Calculated properties

transition-state theory with Eckart tunneling on r²SCAN-D4//ωB97X-D3(BJ) gives the gas-phase formation of B(CH3)2(NHNH2) and CH4 from B(CH3)3 and N2H4 by protonolysis (remark: the same calculation in ωB97M-V missed its lab check on rates) a log10 of the high-pressure-limit rate constant (cm³ molecule⁻¹ s⁻¹) at 100 °C of -24.4, a log10 of the high-pressure-limit rate constant (cm³ molecule⁻¹ s⁻¹) at 200 °C of -22.4, a log10 of the high-pressure-limit rate constant (cm³ molecule⁻¹ s⁻¹) at 300 °C of -21.0 and a log10 of the high-pressure-limit rate constant (cm³ molecule⁻¹ s⁻¹) at 400 °C of -19.9.

r2SCAN meta-GGA gives a Si vacancy with added 2 H near the interface of HfO2 on Si(001) (3.1 Å into the Si from interface 1, the upper (001) face of Si against HfO2) (remark: one site in one model; one charge is only metastable; the passivant doesn't stay bonded at the defect; includes a wider rearrangement of the stack; its depth differs with its charge; the same calculation in HSE06 missed its lab check) an E_t − E_v (+3/+2), Si of 0.88 eV and an E_t − E_v (+2/+1), Si of -1.05 eV.

LAK on r²SCAN geometries predicts that InGaZnO4 (R3m) with Ti on 4% of the In sites (4.9×10²⁰ cm⁻³) (crystal with Ga and Zn in separate layers, periodic array of neutral dopants, at the undoped r2SCAN lattice, no spin-orbit coupling) (remark: the same calculation in HSE06 missed its lab check) has an optical bandgap increase with E_F raised rigidly in the undoped host bands to give the same electron count of 0.766 eV, an optical effective mass m*_opt from rigidly filling the undoped host's conduction band with as many electrons of 0.359 m0 and an unscreened free-carrier plasma energy from rigid filling of the undoped host's conduction bands to the same electron concentration of 1.37 eV.

HSE06 hybrid DFT gives a Hf dopant on a Si site neighboring a Hf dopant on a Si site in α-quartz SiO2 [P3_221] (lowest formation energy configuration for each q) (remark: the pair may not be bound; the supercell may bias an open shell's anisotropy; not checked against measurements) an ε(0/-1) − E_VBM at ΔV/V = -1.5% (hydrostatic) of 7.087 eV, an ε(0/-1) − E_VBM at ΔV/V = +1.5% (hydrostatic) of 7.042 eV, a CTL (0/-1) referenced to the valence band edge, -2% in-plane biaxial strain on (001) of 7.096 eV, a CTL (0/-1) from the valence band edge at -1% strain, [100] uniaxial loading, most favourable orientation of 7.071 eV and a CTL (0/-1) from the valence band edge at +1% strain, [100] uniaxial loading, most favourable orientation of 7.043 eV.